Hf6O [P-31c], C_O defect, site fraction 1/6 by DFT (r2SCAN) → cell length a 5.555 Å, c-axis length 10.23 Å, mean dopant-site bond length (CN = 6) 2.259 Å, change in cell volume per atom 0.540 %
ZnSb2O4 [P42/mbc] by DFT (PBE) → cell length a 8.692 Å, c-axis length 6.078 Å [measured: a = 8.508, c = 5.932 Å (PbPb2O4 type)]
SiSn [C2/m] by DFT (PBEsol) → cell length a 7.336 Å, cell length b 4.244 Å, c-axis length 14.04 Å, crystallographic density D_x 4.531 g/cm3, nearest-neighbor distance averaged over all atoms 2.532 Å, Sn–neighbour distance averaged over the 4 closest atoms 2.625 Å
Mo [Im-3m], Pb_Mo defect, site fraction 1/32 by DFT (PBE) → cell length a 3.176 Å, mean dopant-site bond length (CN = 8) 2.847 Å, change in cell volume per atom 1.375 %
Fe2CaSi4O12 [C2], N_O defect (site 5 of 6), site fraction 1/24 by DFT (r2SCAN) (remark: not the ground state) → cell length a 9.701 Å, cell length b 8.796 Å, c-axis length 5.270 Å, mean nearest-neighbor distance d_NN of the dopant site 1.724 Å, change in cell volume per atom -0.329 %
ordered Zr0.5Ti0.5C [R-3m] by DFT (PBE) → cell length a 3.210 Å, c-axis length 15.63 Å
Sn2Si4C3Ge3 [P3m1], Bi substituting for Sn (4-fold site), 1 in 6 by DFT (r2SCAN) → cell length a 3.684 Å, c-axis length 18.18 Å, mean dopant-site bond length (CN = 4) 2.423 Å, change in cell volume per atom 1.516 %
GaAuSc2Te5 [P3m1] by rev-vdW-DF2 → cell length a 4.136 Å, c-axis length 16.77 Å
AuNa5O2S [P4/mmm], Ag_Au defect, site fraction 1/4 by DFT (PBE) → cell length a 4.583 Å, c-axis length 8.612 Å, mean dopant-site bond length (CN = 2) 2.029 Å, change in cell volume per atom -0.058 %
L10 PtNi [P4/mmm] by DFT (PBEsol) → cell length a 2.680 Å, c-axis length 3.570 Å, crystallographic density D_x 16.44 g/cm3, nearest-neighbor distance averaged over all atoms 2.603 Å, shortest nearest-neighbor distance 2.603 Å
Si2CGe [P3m1] by DFT (PBE) → cell length a 3.485 Å, c-axis length 11.80 Å
C15b Ni5Zr, Nb_Zr defect, site fraction 1/4 by DFT (PBE) → cell length a 6.676 Å, mean dopant-site bond length (CN = 16) 2.763 Å, change in cell volume per atom -1.247 %
Cd5LiO3F5 [R3m], Ga_Cd defect (next to 1 F and 3 O), site fraction 1/10 by DFT (PBEsol) → cell length a 6.567 Å, c-axis length 16.18 Å, mean dopant-site bond length (CN = 4) 1.892 Å, change in cell volume per atom -3.684 %
ordered Sn0.5Ge0.3Si0.2 [Cm], Sb_Sn defect (next to 4 Sn), site fraction 1/15 by DFT (r2SCAN) → cell length a 7.465 Å, cell length b 4.306 Å, c-axis length 17.82 Å, mean dopant-site bond length (CN = 4) 2.819 Å, change in cell volume per atom 0.594 %
ordered MoSe0.25Te1.75 [P3m1], I_Te defect (site 3 of 7), site fraction 1/21 by r2SCAN+rVV10 → cell length a 3.518 Å, c-axis length 28.10 Å, mean dopant-site bond length (CN = 3) 2.786 Å, change in cell volume per atom 0.016 %
nitratine (NaNO3), Hg_Na defect, site fraction 1/8 by DFT (PBE) → cell length a 5.208 Å, c-axis length 17.38 Å, mean dopant-site bond length (CN = 6) 2.661 Å, change in cell volume per atom 3.889 %
MgCdZnTe3 [P63mc] by DFT (PBEsol) → cell length a 4.465 Å, c-axis length 22.12 Å, crystallographic density D_x 5.085 g/cm3, nearest-neighbor distance averaged over all atoms 2.713 Å, shortest nearest-neighbor distance 2.640 Å
Cd3TeS2 [Cm] by DFT (r2SCAN) → cell length a 7.458 Å, cell length b 12.97 Å, c-axis length 7.040 Å
WNbS2Se2 [P-6m2], Br_S defect, site fraction 1/8 by PBE+D3(BJ) → cell length a 3.282 Å, c-axis length 12.35 Å, mean dopant-site bond length (CN = 3) 2.624 Å, change in cell volume per atom 0.205 %
VGaC2 [P63mc] by DFT (PBEsol) → cell length a 3.317 Å, c-axis length 10.09 Å, crystallographic density D_x 5.000 g/cm3, nearest-neighbor distance averaged over all atoms 1.913 Å, shortest nearest-neighbor distance 1.833 Å
ZnMn [Pm-3m], Ni_Mn defect, 12.5% Ni substitution by DFT (PBEsol) → cell length a 2.922 Å, mean dopant-site bond length (CN = 8) 2.494 Å, change in cell volume per atom -1.412 %
SnSi4C5 [P3m1], Sc substituting for Sn, 1 in 4 by DFT (PBEsol) → cell length a 3.151 Å, c-axis length 13.22 Å, mean dopant-site bond length (CN = 4) 2.114 Å, change in cell volume per atom -0.631 %
MgCd4Se2Te3 [I-4m2] by DFT (PBEsol) → cell length a 4.490 Å, c-axis length 31.06 Å, crystallographic density D_x 5.382 g/cm3, nearest-neighbor distance averaged over all atoms 2.712 Å, shortest nearest-neighbor distance 2.597 Å
ZnSiP2 [P3m1] by DFT (PBEsol) → cell length a 3.747 Å, c-axis length 6.214 Å, crystallographic density D_x 3.415 g/cm3, nearest-neighbor distance averaged over all atoms 2.252 Å, shortest nearest-neighbor distance 2.189 Å [measured: ZnSiP2 (I-42d): density = 3.39 g/cm³ (X-ray)]